Calculated properties

When a short-circuited thin-film capacitor of (001)-oriented P4mm KNbO3 contacted by the NbO2 planes of two SrNbO3(001) electrodes (17 cation planes thick, ending in KO, cubic perovskite SrNbO3 strained to fit the film, abrupt single-domain model, polarity named as it started, at the interface that the polarization points away from) is calculated with r²SCAN+rVV10 (remark: not checked against measurements; the film lost most of its polarization as it relaxed), the areal density of contacts between potassium in the film and niobium in the electrode is 25.4 per nm², the minimum K(film)–Nb(electrode) interatomic distance d_min is 3.47 angstrom, the mean interfacial bond length between film K and electrode Nb is 3.47 angstrom, the areal density of contacts between potassium in the film and strontium in the electrode is 6.3 per nm², the minimum K(film)–Sr(electrode) interatomic distance d_min is 4.05 angstrom and the mean interfacial bond length between film K and electrode Sr is 4.05 angstrom.